Calculated properties

With DFT-r2SCAN, we obtain for CaHfTeO6 [P-31c] a wavenumber of the most intense infrared band of 455 cm^-1, an intensity of the strongest infrared line of 2289 km/mol, a total infrared intensity of 6541 km/mol and a maximum polar-mode LO frequency ω_LO of 725 cm^-1.

Calculations on BaZn(CN2)2 [Pbca] with DFT-r2SCAN yield a wavenumber of the most intense infrared band of 2042 cm^-1, an intensity of the strongest infrared line of 3493 km/mol, a total infrared intensity of 7980 km/mol and a maximum polar-mode LO frequency ω_LO of 2145 cm^-1.

With r2SCAN+rVV10 and r2SCAN, we obtain for WMo3Se2S6 [P3m1] a wavenumber of the most intense infrared band of 294 cm^-1, an intensity of the strongest infrared line of 98.7 km/mol, a total infrared intensity of 200 km/mol and a maximum polar-mode LO frequency ω_LO of 468 cm^-1.

With DFT-r2SCAN, we obtain for monoclinic Sm2Mo3O12 a wavenumber of the most intense infrared band of 692 cm^-1, an intensity of the strongest infrared line of 2991 km/mol, a total infrared intensity of 15200 km/mol and a maximum polar-mode LO frequency ω_LO of 962 cm^-1.

With DFT-r2SCAN, we obtain for HfPN3 [C2/c] a wavenumber of the most intense infrared band of 947 cm^-1, an intensity of the strongest infrared line of 2059 km/mol, a total infrared intensity of 8543 km/mol and a maximum polar-mode LO frequency ω_LO of 1162 cm^-1.

Calculations on orthorhombic Y2Mo3O12 [Pbcn] with DFT-r2SCAN yield a wavenumber of the most intense infrared band of 831 cm^-1, an intensity of the strongest infrared line of 4125 km/mol, a total infrared intensity of 16203 km/mol and a maximum polar-mode LO frequency ω_LO of 992 cm^-1.

Calculations on BaSrZnAs2 [Cmc2_1] with r2SCAN+rVV10 and r2SCAN yield a wavenumber of the most intense infrared band of 164 cm^-1, an intensity of the strongest infrared line of 376 km/mol, a total infrared intensity of 1266 km/mol and a maximum polar-mode LO frequency ω_LO of 209 cm^-1.

Calculations on BaGa2Ge2O8 [C2/c] with DFT-r2SCAN yield a wavenumber of the most intense infrared band of 771 cm^-1, an intensity of the strongest infrared line of 1368 km/mol, a total infrared intensity of 7159 km/mol and a maximum polar-mode LO frequency ω_LO of 931 cm^-1.